Calculated properties

crystal  functional  result
Pnma Cr₃C₂ (001)/Pa3̄ RuS₂ (100) stack  r2SCAN+rVV10  shortest distance across 2.14 Å; interface dipole 0.33 eV
P6̄m2 WC (101̄0)/P2₁/c LaVO₄ (011) stack  r2SCAN+rVV10  shortest distance across 1.41 Å; interface dipole 0.85 eV
P4/mmm NbRu(111) on Cmc21 Cs2S3(110)  r2SCAN+rVV10  shortest distance across 2.37 Å; interface dipole 1.15 eV
Cmc21 Ag2GeS3(010) on Fd-3m C(111)  r2SCAN+rVV10  shortest distance across 1.86 Å
Fm3̄m NbN (100)/P6̄2m TaN (112̄0) stack  r2SCAN+rVV10  shortest distance across 2.03 Å
P6₃/mmc Cr₂AlC (0001)/F4̄3m NdPdBi (110) stack  r2SCAN+rVV10  shortest distance across 2.62 Å; interface dipole 1.24 eV
R3̄m CuRhO₂ (011̄2)/Fd3̄m C (111) stack  r2SCAN+rVV10  shortest distance across 1.42 Å
Fd3̄m C (100)/P6₃mc CdS (101̄0) stack  r2SCAN+rVV10  shortest distance across 1.70 Å
Im3̄m W (111)/P6₃/m Ca₅P₃O₁₂F (0001) stack  r2SCAN+rVV10  shortest distance across 2.10 Å; interface dipole 1.71 eV
P63/mmc Zr(0001) on R-3m KErTe2(0001)  r2SCAN+rVV10  shortest distance across 3.66 Å; interface dipole 2.37 eV
P4/mmm CoPt (100)/R3̄m KHoS₂ (101̄1) stack  r2SCAN+rVV10  shortest distance across 2.30 Å; interface dipole 1.33 eV
P4/mmm Sr₂Nb₅O₉ (001)/F4̄3m NbFeSb (100) stack  r2SCAN+rVV10  shortest distance across 1.85 Å; interface dipole -0.36 eV